First-principles data

## rutile TiO₂ with 1 Pb_Ti and 1 V_O per 12-f.u. cell, lowest arrangement found, stress-free, space group Pm, the ideal rutile cell's axes a ≤ b, single domain at 0 K and fixed strain
r²SCAN+rVV10 with PBEsol's Born charges and ε∞ results
remark: this method missed its lab check; the rutile cell is partly reconstructed; the rutile cell can't hold a distortion that may lower it; the cell is polar, so this may be a frozen ferroelectric's response; undoped rutile TiO2 comes out much too soft
Tr(ε_static)/3: 108
static dielectric tensor component εaa: 78.6
static εr along b: 78.6
zero-frequency relative permittivity for E ∥ c: 166